DFT results

Calculations on an interstitial He atom in bixbyite indium oxide in Ia-3 (in the lowest form on its migration path) with PBEsol (remark: not checked against measurements) yield a relaxation volume in charge state 0 of 2.4 Å³.

With PBEsol, we obtain for an interstitial H atom in theta-alumina (in the lowest form on its migration path) (remark: not checked against measurements) a relaxation volume at charge +1, Fermi level at the top of the valence band of 2.4 Å³ and a relaxation volume ΔV_rel of the +1 charge state, Fermi energy at the conduction band edge of 9.6 Å³.

With r2SCAN, we obtain for an interstitial C atom in polar orthorhombic hafnium oxide in Pca2_1 (in the lowest form on its migration path) (remark: a rival form or path lies close; not checked against measurements) a relaxation volume at charge -2, Fermi level at the top of the valence band of 9.7 Å³ and a relaxation volume ΔV_rel of the -2 charge state, Fermi energy at the conduction band edge of 6.2 Å³.

With r2SCAN, we obtain for substitutional N (N_Si) in the off-centre configuration in zirconium disilicide in Cmcm (the 4c Si site whose nearest neighbor is Si at 2.39 Å) a relaxation volume in a 216-site supercell of -2.2 Å³, a minimum interatomic distance between the defect atom and Si of 1.80 angstrom, an off-center displacement of the N defect atom of 0.68 angstrom and a Q_Bader(N), defect atom of -1.82 e.